Calculated properties

With r2SCAN+rVV10, we obtain for GaN constrained to the flat-layered hexagonal structure with Sc (41.7% of total cations) segregated to every second cation layer along [0001] (stress-free, Ga28Sc20N48 cell) a mean net Bader charge of Sc of 1.91 e, a mean net Bader charge of Ga of 1.64 e and a mean net Bader charge of N of -1.75 e.
With r2SCAN+rVV10, we obtain for zinc blende Ga0.75Sc0.25N with compensating vacancies on 4.17% of the cation sites and compensating vacancies on 4.17% of the N sites (stress-free, one quasi-random Ga34Sc12N46 cell) a mean net Bader charge of Sc of 1.88 e, a mean net Bader charge of Ga of 1.61 e and a mean net Bader charge of N of -1.68 e.
Calculations on polar orthorhombic (Pca21) Hf0.5Zr0.5O2 with Sc on 6.25% of the cation sites and W on 3.12% of the cation sites (stress-free, one quasi-random Zr15Hf14Sc2WO64 cell) with r2SCAN+rVV10 yield a mean net Bader charge of Sc of 2.13 e, a mean net Bader charge of Hf of 2.73 e, a mean net Bader charge of Zr of 2.69 e, a mean net Bader charge of W of 3.14 e and a mean net Bader charge of O of -1.34 e.
Calculations on Sc,Nb-codoped polar orthorhombic Hf0.5Zr0.5O2 (Pca2₁) with 12.5% Sc and 12.5% Nb on the cation sites (stress-free, one quasi-random Hf12Zr12Sc4Nb4O64 cell) with r2SCAN+rVV10 yield a mean net Bader charge of Sc of 2.13 e, a mean net Bader charge of Hf of 2.73 e, a mean net Bader charge of Zr of 2.69 e, a mean net Bader charge of Nb of 2.88 e and a mean net Bader charge of O of -1.33 e.
Calculations on Pca2₁ Hf0.5Zr0.5O2 with 6.25% Sc on cation sites, compensated by vacancies on 1.56% of O sites (clamped to the polar phase's (001) plane at -1% biaxial strain, in its own lowest orientation, one quasi-random Hf15Zr15Sc2O63 cell) with r2SCAN+rVV10 yield a mean net Bader charge of Sc of 2.11 e, a mean net Bader charge of Hf of 2.72 e, a mean net Bader charge of Zr of 2.69 e and a mean net Bader charge of O of -1.35 e.
With r2SCAN+rVV10, we obtain for polar orthorhombic (Pca21) ZrO2 with Sc on 6.25% of the cation sites and compensating vacancies on 1.56% of the O sites ((001) film at -2% biaxial strain, one quasi-random Zr30Sc2O63 cell) a mean net Bader charge of Sc of 2.11 e, a mean net Bader charge of Zr of 2.68 e and a mean net Bader charge of O of -1.34 e.
With r2SCAN+rVV10, we obtain for Sc,Nb-codoped polar orthorhombic HfO2 (Pca2₁) with 3.12% Sc and 3.12% Nb on the cation sites (stress-free, one quasi-random Hf30ScNbO64 cell) a mean net Bader charge of Sc of 2.14 e, a mean net Bader charge of Hf of 2.73 e, a mean net Bader charge of Nb of 2.88 e and a mean net Bader charge of O of -1.36 e.
Calculations on antipolar orthorhombic (Pbca) HfO2 with Sc on 6.25% of the cation sites, compensating vacancies on 1.56% of the O sites and uncompensated vacancies on 1.56% of the O sites (stress-free, one quasi-random Hf30Sc2O62 cell) with r2SCAN+rVV10 yield a mean net Bader charge of Sc of 2.08 e, a mean net Bader charge of Hf of 2.69 e and a mean net Bader charge of O of -1.37 e.
With r2SCAN+rVV10, we obtain for Pbcn-phase ZrO2 with Sc and Nb substituting 12.5% and 12.5% of the cations, respectively (stress-free, one quasi-random Zr24Sc4Nb4O64 cell) a mean net Bader charge of Sc of 2.14 e, a mean net Bader charge of Zr of 2.70 e, a mean net Bader charge of Nb of 2.90 e and a mean net Bader charge of O of -1.33 e.
With r2SCAN+rVV10, we obtain for P21/c ZrO2 with 6.25% of the cations replaced by Sc and 6.25% by Ta (stress-free, one quasi-random Zr28Sc2Ta2O64 cell) a mean net Bader charge of Sc of 2.13 e, a mean net Bader charge of Zr of 2.68 e, a mean net Bader charge of Ta of 3.04 e and a mean net Bader charge of O of -1.33 e.
Calculations on antipolar orthorhombic (Pbca) HfO2 co-doped with 12.5 cat.% Sc and 12.5 cat.% Ta (stress-free, one quasi-random Hf24Sc4Ta4O64 cell) with r2SCAN+rVV10 yield a mean net Bader charge of Sc of 2.13 e, a mean net Bader charge of Hf of 2.73 e, a mean net Bader charge of Ta of 3.04 e and a mean net Bader charge of O of -1.35 e.